Compound	Symmetry	System	Theory	Remark	Ballistic conductance per unit width [G₀/nm]	Ballistic conductance per unit cross-sectional area [×10¹⁵ S/m²]	(G_bal/A)/(G_bal/A)_bulk	Electrical conductivity normalized to the bulk value for the same constant relaxation time
AuAl2	#225	unsupported (111) film with a thickness of 3.12 nm, made, slab of 27 atomic planes cleaved to leave Al 0.87 Å above the underlying Au plane on each face, conduction along [1-21] at 300 K	PBEsol + non-self-consistent spin-orbit coupling on rescaled r2SCAN geometries	not checked against measurements	22.7	0.564	0.816	0.616